DFT results

| compound | space group | case | theory | remark | result |
|---|---|---|---|---|---|
| Si5C2Ge3 | Imm2, orthorhombic | (1 0 0) face, 3.5 Å thick film | DFT-LDA | - | ionization potential 5.2 eV |
| Mo2SSe3 | Imm2, orthorhombic | neutral Mo vacancy defect (next to 4 S and 2 Se), 24-atom cell, μ_i = μ_i(pure element) | r2SCAN+D3(BJ) | - | formation energy 6.4 eV |
| In3GaTe4 | I-42m, tetragonal | (1 0 0) face, 12.4 Å thick film | GGA-PBEsol | - | avg. NN distance r_NN 2.858 angstrom; z_max − z_min of the slab's atomic positions 11.23 angstrom; minimum interatomic distance 2.627 angstrom |
| VNbN2 | P3m1, trigonal | (11-20) face, 4.7 Å thick film | GGA-PBEsol | doubtful: it includes the strain energy of another functional's geometry | surface energy σ 1.5 J m⁻² |
| Pd2Au | Cmcm, orthorhombic | (0 0 1) face, 5.9 Å thick film | GGA-PBEsol | - | surface energy σ 1.7 J m⁻² |
| CoAuIn2Al2 | R-3m | - | GGA-PBEsol | doubtful: it includes the strain energy of another functional's geometry | formation energy per atom -0.2 eV atom⁻¹ |
| LaSb | - | film with its surfaces parallel to the (001) planes, around 13 angstroms thick, outermost lanthanum swapped out for scandium | HSE | - | electron work function 4.7 eV |
| HfZrN2Cl2 | R3m | sheet, 1 layer | DFT-LDA | - | calculated E_g (direct) 2.227 eV |